Computed values

Formula	Space group	Case	Method	Remark	Result
the reaction AlH2(acac)* → AlH(acac)* + H* on Pt(111)	-	acac: acetylacetonate	rev-vdW-DF2	this method puts whole depositions too far uphill; a pose with a barely broken bond is lower	energy change of the surface reaction, each species adsorbed on its own -2.78 eV
Ni2Al3	P-3m1	vacancy-mediated migration of titanium, Al sublattice, paired with V_Al, rich limits at the elemental references or the onset of spontaneous vacancy formation, other compounds not considered	PBEsol on r2SCAN geometries	the same calculation in r2SCAN missed its lab check; an upper bound; diffusion in real samples may be far faster	Q with thermal equilibrium vacancies (Ni-rich limit) 2.65 eV; Q with thermal equilibrium vacancies (Al-rich limit) 3.69 eV
N3≡Ga• dangling bond near the SiO2/Al0.25Ga0.75N polar-face interfaces	-	0.6 Å into the Al0.25Ga0.75N from interface 1, the metal face, (0001), of Al0.25Ga0.75N against SiO2, total charge 0, reaction: among the atoms of Ga-H + H′2, a step that breaks Ga-H and H-H and forms Ga-O and H-H	HISS	one path at one site in one model; a more direct path may be much lower; the H2 is bound to the site; not checked against measurements	transition-state energy relative to the isolated neutral passivated site and gas-phase H2 0.43 eV
the reaction Ta(N(CH3)2)4(NH3)* → Ta(N(CH3)2)3(NH3)* + N(CH3)2* on N-terminated ε-TaN(10-11)	-	-	RPBE//rev-vdW-DF2	this method puts whole depositions too far uphill	energy change of the surface reaction, each species adsorbed on its own -2.52 eV
amorphous Ta50N32O18 with one Ta atom replaced by Zn	-	arithmetic mean over sites	RPBE on r2SCAN geometries	not checked against measurements; a learned potential made the glass; only 2 sites gave a value; sites were chosen for an easy hop of the host's atom	Eb(solute–V_Ta), neighbouring pair, positive for attraction 0.01 eV; jump barrier into an adjacent tantalum vacancy 0.66 eV; vacancy-assisted diffusion activation energy measured from the Ta self-diffusion value (difference of migration barriers, less the binding to the vacancy) -1.13 eV
aqueous cleavage of the Ge-H bond of Ge(GeH3)3-H (a cluster model of germanium) by HF with H3O⁺	-	explicit solvation by 3 extra waters, 1 molar etchant in preassociated form, direct channel, not via an adduct	ωB97M-V/C-PCM//B3LYP-D4	this method missed its lab check; the change with temperature is unreliable; ωB97M-V's barriers for Ge and SiGe are far above those from measured etch rates	log₁₀(k_TST/s⁻¹) per bond (80 °C, [preassociated etchant] = 1 M) -9.8
clean Si(001)-2×1	-	band of the symmetric Ge-H stretch of GeH2 bonded to two Ge (one mode per cell) at the reacting site after the step Ge2H6(g) → Ge2H5* + H* (at the two atoms of one dimer (bare Ge and bare Ge)), 2.4 nm² cell	DFT-PBEsol	not checked against measurements; the product may have lower forms; rough, from few k-points	total in-plane IR intensity per cell (both components added) 110 km/mol
reconstructed clean β-Ga2O3(010)	-	recoil ejection of O from the surface, θ = 50° from the outward normal, φ random over open azimuths, highest atom O with 2 O-Ga surface bonds, 1.37 nm² cell, T = 0 K	r2SCAN molecular dynamics	not checked against measurements; a weaker kick sends it skimming sideways, and might free it in the end	critical recoil energy 9.18 eV; threshold recoil energy normalized to the frozen-atom removal energy 1.45
Cl adsorbed on clean GaN(10-10), coverage 4.1 nm⁻²	-	reaction 1/2 Cl2(g) → Cl(surface), 0.99 nm^2 surface supercell	r2SCAN+rVV10	not checked against measurements	integral reaction energy at this coverage, averaged from zero coverage -1.61 eV; mean reaction energy between 2.0 nm⁻² and this coverage -1.47 eV
O2 adsorbed on α-cristobalite SiO2(101) with 4.9 OCH3 per nm²	-	coverage 0.61 per nm², reacted: O2H (with H from the surface, on C)	HSE06-D3//r2SCAN+rVV10	not checked against measurements; other products may be lower	energy change on reactive adsorption of the gas-phase molecule (negative if exothermic) -1.20 eV
zirconium disilicide	Cmcm	platinum incorporated on the silicon sublattice, most favorable crystallographically distinct site	PBEsol on r2SCAN geometries	not checked against measurements	solution energy of Pt relative to bulk Pt and bulk Si -0.82 eV
tin interstitial in amorphous In2O3	-	+4 charge state, Fermi level at the middle of the gap, averaged over supercells using the most stable site in each	DFT-r2SCAN	not checked against measurements; a learned potential made the glass	E_sol (ref. bulk Sn) -4.22 eV; incorporation energy relative to an isolated Sn atom -7.35 eV
rhodium aluminide	Pm-3m	vacancy-mediated migration of indium, Al sublattice, paired with V_Al, rich limits at the elemental references or the onset of spontaneous vacancy formation, other compounds not considered	optB86b-vdW on r2SCAN geometries	the same calculation in r2SCAN missed its lab check; diffusion in real samples may be far faster	Q with thermal equilibrium vacancies (Rh-rich limit) 1.87 eV; Q with thermal equilibrium vacancies (Al-rich limit) 3.60 eV
zircon-type ZrSiO4	-	phosphorus incorporated on the oxygen sublattice	DFT-HSE06	not checked against measurements	emission FWHM at room temperature for hole capture in charge state -1 0.63 eV
amorphous In-Ga-Zn oxide (In:Ga:Zn = 1:3:2)	-	Zn atom (bonded to 5 O at 1.96 to 2.20 Å), defect-free, quenched sample 8	DFT-r2SCAN	such values missed their lab check; a learned potential made the glass	C_Q(⁶⁷Zn) -5.7 MHz; asymmetry parameter of the nuclear quadrupole interaction 0.86
CuPd	Pm-3m	mode I cleavage on (110), separated between two adjacent mixed Cu–Pd layers, originally 2.11 Å apart	DFT-r2SCAN	-	dangling-bond density of the as-cut surface 63.7 per nm²; constrained (uniaxial-strain) modulus M normal to the plane 274 GPa
SiH3 adsorbed on Co/Si-terminated CoSi(100) precovered with 1.3 iPr-amd per nm²	-	1.56 nm² cell, iPr-amd: N,N'-diisopropylacetamidinate	RPBE//rev-vdW-DF2	the same calculation in rev-vdW-DF2 missed its lab check on clean surfaces	formation energy relative to SiH4(g) and H2(g) -0.66 eV
initially bare anatase TiO2(001), after adsorbing 7.0 HCl per nm²	-	1.28 nm² cell	r2SCAN+rVV10	a rebuilt layer, which a real surface needn't reach; the starting surface has a lower form	avg. Bader partial charge, added Cl on 1 H -0.38 e; mean bonded Cl-H interatomic distance, added Cl attached to 1 H 1.309 Å
wurtzite-type GaN with gadolinium substituted on 33.3% of the cation sites	-	(0001) epitaxial film, -3% biaxial strain, alloy modeled by one Ga32Gd16N48 SQS, polarization reversal of 48 formula units along the lowest path found without constraints	r2SCAN+rVV10	not checked against measurements	energy barrier for polarization reversal 49.6 meV per formula unit
wurtzite aluminum nitride	P63mc	phosphorus incorporated on the aluminum sublattice, relaxed off-site P configuration, -2 charge state	HSE06 (partly with r2SCAN force constants) + T-matrix	not checked against measurements; the defect's scattering is probably a little low; a charged defect's resonance can depend on the cell's size	lowest resonance frequency of phonon scattering from scattering phase shifts, sharp and broad resonances alike 3.2 THz
bixbyite yttria	-	zirconium–vacancy pair moving on the yttrium sublattice, path: the lowest for long-range travel, charge -2	DFT-HSE06	not checked against measurements	E_mig 3.40 eV
gas-phase protolytic ligand exchange between InF3 and HN(CH3)2 forming In(N(CH3)2)F2 and HF	-	-	collision-limit rate theory on PBE0-D3(BJ)//ωB97X-D3(BJ)	the same calculation in ωB97M-V missed its lab check on rates; no saddle was found, and the real rate may be far lower; the pair may be trapped as a complex	common logarithm of an upper bound on the second-order rate coefficient in cm³ molecule⁻¹ s⁻¹ at 100 °C in the infinite-pressure limit -13.6; common logarithm of an upper bound on the second-order rate coefficient in cm³ molecule⁻¹ s⁻¹ at 200 °C in the infinite-pressure limit -12.9; common logarithm of an upper bound on the second-order rate coefficient in cm³ molecule⁻¹ s⁻¹ at 300 °C in the infinite-pressure limit -12.4; common logarithm of an upper bound on the second-order rate coefficient in cm³ molecule⁻¹ s⁻¹ at 400 °C in the infinite-pressure limit -12.1
pristine (0001) facet of h-La2O3	-	reaction La* + Hacnac(g) → La(acnac)* + H* (on O) (acnac = 4-iminopent-2-en-2-olate) at a top La atom (originally bonded to 6 O), 1.20 nm^2 surface supercell	r2SCAN+rVV10	not checked against measurements	reaction energy of the ligand uptake step -1.53 eV
bulk GaF3	R-3c	etch reaction GaF3(s) + THF(g) → GaF3(THF)(g)	r2SCAN+rVV10	-	total reaction energy per atom removed 1.40 eV